Q: What does rev-vdW-DF2 give for the reaction Ru(dmbd)(CO)3* → Ru(CO)3* + dmbd* on Ru(0001) precovered with 7.5 H per nm² (1.59 nm² cell, dmbd: 2,3-dimethylbutadiene) (remark: DFT didn't follow the whole path)?
A: The breaking Ru-C bond distance at the TS is 2.16 angstrom, the imaginary frequency of the transition state (magnitude, rigid slab) is 80 cm⁻¹, the q_Bader(ads) at the TS is -1.38 e and the zero-point energy correction to the forward activation energy is -0.07 eV.